Pt6InGe in Fmmm by SevenNet-0 (machine-learned potential) (remark: without LO-TO splitting) -> ω_max(Γ) 161 1/cm
Hf3Ni4 in I4/mmm by MACE-MPA-0 (machine-learned potential) (remark: without LO-TO splitting) -> ω_max(Γ) 176 1/cm
LaW2Si2C in P4/mmm by MACE-MPA-0 (machine-learned potential) (remark: without LO-TO splitting) -> ω_max(Γ) 519 1/cm
Rb2MgIBr3 in Immm by DFT-PBEsol (remark: without LO-TO splitting) -> ω_max(Γ) 224 1/cm
InAl2N2Sb in Cm by DFT-HSE06 (remark: without LO-TO splitting) -> ω_max(Γ) 824 1/cm
Nb4Ru5Pt in C2/m by PET-MAD-S 1.6 (machine-learned potential) (remark: without LO-TO splitting) -> ω_max(Γ) 237 1/cm
Nb2MoO8 in Cmm2 by PET-OMAD-S (machine-learned potential) (remark: without LO-TO splitting) -> ω_max(Γ) 920 1/cm
Ti5Ga in Cmmm by HISS (remark: without LO-TO splitting) -> ω_max(Γ) 284 1/cm